DFT results

[r²SCAN+rVV10] Zn-V co-doped wurtzite AlN with 25% Zn and 12.5% V on the cation sites, 0 GPa, one Al30Zn12V6N48 quasirandom supercell, spatially uniform +P to −P switching through P6_3/mmc: average volume per cation in the transition-state structure = 20.45 Å^3, c/a ratio at the saddle point = 1.301, computed E_gap (at the transition state) = 0.21 eV
[r²SCAN+rVV10] vacancy-compensated Ge-doped GaN in the layered hexagonal phase, kept flat, with 18.8% Ge and 6.25% vacancies per cation site, fully relaxed Ga36Ge9N48 supercell, one special quasi-random structure: average volume per cation = 21.88 Å^3, ratio of the c to the a lattice parameter = 1.432
[r²SCAN+rVV10] Pca2₁ HfO2 with 6.25% Si on the cation sites, +1% biaxially strained (001) film, disorder represented by a single Hf30Si2O64 SQS, concerted polarization flip via Pbcm as the oxygens pass between cations from one side of their plane to the other (remark: the polar phase is strongly distorted): average volume per cation in the transition-state structure = 32.95 Å^3, computed E_gap (at the transition state) = 4.58 eV
[r²SCAN+rVV10] Ba-doped monoclinic Hf0.5Zr0.5O2 (P21/c) with Ba on 3.12% of cation sites and charge-compensating vacancies on 1.56% of O sites, polar-phase (001) in-plane lattice, ε∥ = -3%, this phase in its lowest-energy epitaxial orientation, single quasirandom Zr16Hf15BaO63 supercell: average volume per cation = 33.48 Å^3, average in-plane stress (positive = tensile, negative = compressive) = -13.6 GPa